Simulation summary

Compound; System; Method; Remark; Result
a Si vacancy near the interface of HfSiO4 on Si(001); 1.8 Å into the Si from interface 1, the upper (001) face of Si against HfSiO4, at a site bonded to 4 Si; DFT-HSE06; "one site in one model; a metastable level; a nearby site is lower; a lower state of another sort isn't counted; the defect moves or rebonds away from this site; its rebonding leaves an atom further out short of a bond; not converged with the cell's size; this method missed its lab check; includes rebonding"; "defect level for the vertical transition from charge -1 to -2, measured from the silicon valence band edge 1.22 eV; E_rel (q: -1 → -2, after the vertical transition) 0.36 eV; defect level for the vertical transition from charge -2 to -1, measured from the silicon valence band edge 0.46 eV; E_rel (q: -2 → -1, after the vertical transition) 0.41 eV; ΔQ (-1/-2) 3.3 amu^½ Å"
interstitial O near the HfO2/Si(001) interface; 0.7 Å into the Si from interface 1, the upper (001) face of Si against HfO2, bonded to 2 Si at charge 0, bonded to 1 Hf + 2 Si at charge -2; DFT-HSE06; "one site in one model; a metastable level; not converged with the cell's size; this method missed its lab check; includes rebonding"; "defect level for the vertical transition from charge -1 to -2, measured from the silicon valence band edge 1.35 eV; E_rel (q: -1 → -2, after the vertical transition) 0.89 eV; ΔQ (-1/-2) 19.0 amu^½ Å"
oxygen vacancy near the interface of silicon (111) with SiO2; 0.6 Å from interface 1 in a-SiO2, coordinated by 2 Si; DFT-HSE06; "one site in one model; one charge is only metastable; this method missed its lab check"; "defect level for the vertical transition from charge +2 to +1, measured from the silicon valence band edge 0.01 eV; E_rel (q: +2 → +1, after the vertical transition) 0.26 eV; ΔQ (+2/+1) 2.5 amu^½ Å"
interstitial H near the Si3N4/Si(111) interface; 2.4 Å deep in the Si from interface 2, bonds to 1 Si at charge +1 vs. 1 Si at charge -1; DFT-HSE06; "one site in one model; one charge is only metastable; this method missed its lab check; includes rebonding"; "defect level for the vertical transition from charge 0 to +1, measured from the silicon valence band edge 0.63 eV; E_rel (q: 0 → +1, after the vertical transition) 1.11 eV; ΔQ (+1/0) 7.6 amu^½ Å"
W replacing Si near the interface of Si4O5N2 on Si(001); 1.4 Å from interface 2 in a-Si4O5N2, coordinated by 1 N and 3 O; DFT-HSE06; "one site in one model; one charge is only metastable; includes a wider rearrangement of the stack; this method missed its lab check; includes rebonding"; "defect level for the vertical transition from charge +2 to +1, measured from the silicon valence band edge 0.09 eV; E_rel (q: +2 → +1, after the vertical transition) 0.74 eV; ΔQ (+2/+1) 11.7 amu^½ Å"